Computed values

With LAK on r2SCAN geometries, we obtain for an O atom (bonded to 3 In; 2.96 Å from the defect) at interstitial H (charge -1; as a hydroxyl; nearest metals In at 2.6 Å, In at 2.7 Å, Ga at 2.8 Å, In at 2.8 Å and In at 3.0 Å) in amorphous InGaZnO4 (cooled at 270 K/ps) (remark: such values missed their lab check; a learned potential made the glass; metals trap two of the electrons, and in HSE06 such forms are almost never as stable as charge +1; includes a lasting rearrangement of the glass) a C_Q (e²qQ/h) of ¹⁷O of 4.80 MHz. Calculations on an O atom (bonded to 2 Ga and 1 Zn; 3.88 Å from the defect) at interstitial H (charge +1; as a hydroxyl; nearest metals Zn at 2.4 Å, In at 2.6 Å, Ga at 2.6 Å, In at 2.8 Å and In at 3.1 Å) in amorphous In-Ga-Zn-O (In:Ga:Zn = 5:1:3) with r2SCAN (remark: such values missed their lab check; a learned potential made the glass) yield a C_Q (e²qQ/h) of ¹⁷O of 4.48 MHz and a quadrupolar asymmetry parameter ηQ of 0.52.